First-principles data

## adsorbate-free Rh (111) facet, C atom (bonded to H, 2 C and Pt) of intact adsorbed Pt(MeCp)Me3, adsorbate coverage of 1.01 per nm²
r2SCAN on r2SCAN+rVV10 geometries results
remark: partly dissociated, with a bond stretched by over 18%
Bader charge of C (ground state): -0.09 e
Bader charge of C (with the core hole, counting its charge): -0.99 e
adsorbate's gain of Bader electrons with the core hole (which overstates the charge transfer): 0.85

## clean, distorted cubic TaN(100) surface, C atom (bonded to N and 5 Ta of the surface) of reacted CF2 (split into C (on N and Ta) and 2 × F (on Ta)), adsorbate coverage of 0.65 per nm²
r2SCAN on r2SCAN+rVV10 geometries results
remark: the thin slab distorts; the surface is metastable, as it has a lower form; other products may be lower
Bader charge of C (ground state): -0.59 e
Bader charge of C (with the core hole, counting its charge): -1.07 e
adsorbate's gain of Bader electrons with the core hole (which overstates the charge transfer): 1.49

## adsorbate-free W (110) facet, C atom (bonded to 2 H and 2 C, and to W of the surface) of intact adsorbed tricarbonyl(1,3-cyclohexadiene)ruthenium, adsorbate coverage of 0.88 per nm²
r2SCAN on r2SCAN+rVV10 geometries results
remark: partly dissociated, with a bond stretched by over 18%
Bader charge of C (ground state): -0.08 e
Bader charge of C (with the core hole, counting its charge): -1.06 e
adsorbate's gain of Bader electrons with the core hole (which overstates the charge transfer): 0.71

## bare β-Si3N4(10-10), C atom (bonded to 2 H, C and S) of intact adsorbed EtSH, coverage 0.76 per nm²
r2SCAN on r2SCAN+rVV10 geometries results
remark: less sure, as electrons probably drifted into a level that the hole pulls down
Bader charge of C (with the core hole, counting its charge): -1.02 e
adsorbate's gain of Bader electrons with the core hole (which overstates the charge transfer): 0.19

## amorphous Ta₂O₅ with a surface OH density of 4.7 nm⁻², C atom (bonded to 3 H and N; one of 2 alike) of intact adsorbed SiMe3(NMe2), adsorbate coverage of 0.79 per nm²
r2SCAN on r2SCAN+rVV10 geometries results
remark: one small patch, and a learned potential made the glass; the surface is metastable, as it has a lower form; at best metastable, as a reacted form is lower
Bader charge of C (ground state): 0.34 e
Bader charge of C (with the core hole, counting its charge): -0.79 e
adsorbate's gain of Bader electrons with the core hole (which overstates the charge transfer): 0.12
range of the initial-state C 1s shifts over the like atoms (highest less lowest): 0.05 eV

## clean (100) surface of MgO, C atom (bonded to O and Mo; one of 5 alike) of intact adsorbed Mo(CO)6, adsorbate coverage of 0.71 per nm²
r2SCAN on r2SCAN+rVV10 geometries results
remark: a bond of the surface opens; less sure, as electrons probably drifted into a level that the hole pulls down
Bader charge of C (with the core hole, counting its charge): 0.21 e
adsorbate's gain of Bader electrons with the core hole (which overstates the charge transfer): 0.15

## (101) surface of α-cristobalite SiO₂ with a single-silanol density of 4.9 nm⁻², C atom (in C10H24N3O3W; bonded to 3 H and N) of the adsorbed product of the step O-W(NtBu)2(NMe2)* + O3 → O-W(NtBu)2(NMeCH2-OOOH)* (earlier: W(NtBu)2(NMe2)2 binds at O-H and loses NMe2 as HNMe2), adsorbate coverage of 0.61 per nm²
r2SCAN on r2SCAN+rVV10 geometries results
remark: the product may have lower forms
Bader charge of C (ground state): 0.38 e
Bader charge of C (with the core hole, counting its charge): -0.75 e
adsorbate's gain of Bader electrons with the core hole (which overstates the charge transfer): 0.09

## adsorbate-free Ru (0001) facet, C atom (bonded to N and 3 C; C-N 1.50 Å, C-C 1.52 to 1.53 Å) of intact adsorbed Mo(NtBu)2(NMe2)2, adsorbate coverage of 0.63 per nm²
r2SCAN on r2SCAN+rVV10 geometries results
remark: partly dissociated, with a bond stretched by over 18%
Bader charge of C (ground state): 0.38 e
Bader charge of C (with the core hole, counting its charge): -0.69 e
adsorbate's gain of Bader electrons with the core hole (which overstates the charge transfer): 0.67

## hydroxylated monoclinic ZrO2(-111), with 4.5 bridging OH per nm², C atom (in C11H19O2; bonded to 3 H and C; one of 6 alike) of reacted 2,2,6,6-tetramethyl-3,5-heptanedione (enol) (split into C11H19O2 (on Zr) and H (on O)), coverage 0.56 per nm²
r2SCAN on r2SCAN+rVV10 geometries results
remark: other products may be lower
Bader charge of C (ground state): 0.00 e
Bader charge of C (with the core hole, counting its charge): -1.11 e
adsorbate's gain of Bader electrons with the core hole (which overstates the charge transfer): 0.09
range of the initial-state C 1s shifts over the like atoms (highest less lowest): 0.33 eV

## adsorbate-free Cu (111) facet, C atom (bonded to 3 H and Cl) of intact adsorbed CH3Cl, adsorbate coverage of 1.14 per nm²
r2SCAN on r2SCAN+rVV10 geometries results
Bader charge of C (ground state): 0.04 e
Bader charge of C (with the core hole, counting its charge): -0.98 e
adsorbate's gain of Bader electrons with the core hole (which overstates the charge transfer): 0.66

## WSi2 (I4/mmm), interstitial C, another low site, C next to 2 W and 4 Si, 1.61 Å from the nearest ideal W site
r2SCAN results
Bader charge of C: -2.07 e
Bader volume of C: 10.6 Å³

## bare Mo(110), C atom (bonded to 3 H and N) of intact adsorbed MeNH2, coverage 0.89 per nm²
r2SCAN on r2SCAN+rVV10 geometries results
Bader charge of C (ground state): 0.31 e
Bader charge of C (with the core hole, counting its charge): -0.82 e
adsorbate's gain of Bader electrons with the core hole (which overstates the charge transfer): 0.41